First-principles data

1. B-substituted wurtzite Al0.75Sc0.25N (8.33% cation-site substitution), (0001) film, equibiaxial strain 0%, one SQS realization (Al32Sc12B4N48), single polarization domain: DFT (LDA) (remark: not checked against measurements) stress-form piezoelectric constant (e33) 2.53 C/m², stress-form piezoelectric constant (e31) -0.61 C/m², stress-form piezoelectric constant (e15) -0.27 C/m², effective piezoelectric stress coefficient e31,f of a clamped film -2.04 C/m²
2. polar orthorhombic (Pca21) HfO2 with Y on 6.25% of the cation sites and compensating vacancies on 1.56% of the O sites, (111) film at +2% biaxial strain, one quasi-random Hf30Y2O63 cell, single domain, axis 1 the long one and 3 along the polarization as counted from fluorite: DFT-PBEsol (remark: not checked against measurements) stress-form piezoelectric constant (e33) -1.30 C/m², stress-form piezoelectric constant (e31) -2.31 C/m², stress-form piezoelectric constant (e32) -1.66 C/m², stress-form piezoelectric constant (e15) -0.38 C/m², stress-form piezoelectric constant (e24) 0.67 C/m²
3. Mg/Zr co-substituted wurtzite AlN with cation-site fractions of 16.7% Mg and 16.7% Zr, (0001) film, equibiaxial strain +1%, one SQS realization (Al32Mg8Zr8N48), single polarization domain: DFT (LDA) (remark: not checked against measurements) stress-form piezoelectric constant (e33) 2.99 C/m², stress-form piezoelectric constant (e31) -0.75 C/m², stress-form piezoelectric constant (e15) -0.27 C/m², effective piezoelectric stress coefficient e31,f of a clamped film -2.74 C/m²
4. Mg/Ti co-substituted wurtzite AlN with cation-site fractions of 8.33% Mg and 8.33% Ti, zero pressure, one Al40Mg4Ti4N48 SQS, single-domain state: hybrid DFT (HSE06) (remark: not checked against measurements) stress-form piezoelectric constant (e33) 1.84 C/m², stress-form piezoelectric constant (e31) -0.59 C/m², stress-form piezoelectric constant (e15) -0.26 C/m², effective piezoelectric stress coefficient e31,f of a clamped film -1.28 C/m²
5. Hf0.5Zr0.5O2 (polar orthorhombic, Pca2_1) co-doped with La on 6.25% and Ge on 3.12% of cation sites, with charge-compensating vacancies on 1.56% of the O sublattice, σ = 0, Zr15Hf14La2GeO63 SQS (one configuration), monodomain, direction 1 = longest axis, direction 3 = +P defined from the fluorite structure: DFT-PBEsol (remark: not checked against measurements) stress-form piezoelectric constant (e33) -1.16 C/m², stress-form piezoelectric constant (e31) -1.13 C/m², stress-form piezoelectric constant (e32) -1.23 C/m², stress-form piezoelectric constant (e15) -0.09 C/m², stress-form piezoelectric constant (e24) 0.77 C/m²
6. wurtzite AlN with Zn on 6.25% of the cation sites and compensating vacancies on 2.08% of the N sites, zero pressure, one Al45Zn3N47 SQS, single-domain state: DFT (r2SCAN) (remark: not checked against measurements) stress-form piezoelectric constant (e33) 1.51 C/m², stress-form piezoelectric constant (e31) -0.54 C/m², stress-form piezoelectric constant (e15) -0.30 C/m², effective piezoelectric stress coefficient e31,f of a clamped film -0.98 C/m²
7. polar orthorhombic (Pca21) HfO2 with Si on 6.25% of the cation sites, stress-free, one quasi-random Hf30Si2O64 cell, single domain, axis 1 the long one and 3 along the polarization as counted from fluorite: DFT (r2SCAN) (remark: not checked against measurements) stress-form piezoelectric constant (e33) -2.08 C/m², stress-form piezoelectric constant (e31) -3.00 C/m², stress-form piezoelectric constant (e32) -1.56 C/m², stress-form piezoelectric constant (e15) -0.73 C/m², stress-form piezoelectric constant (e24) 0.64 C/m²
8. w-Zn0.67Mg0.33O with 4.17% Sn and 4.17% compensating vacancies on the cation sublattice, zero pressure, one Zn28Mg16Sn2O48 SQS, single-domain state: r²SCAN+rVV10 (remark: not checked against measurements; functionals disagree widely) stress-form piezoelectric constant (e33) 2.15 C/m²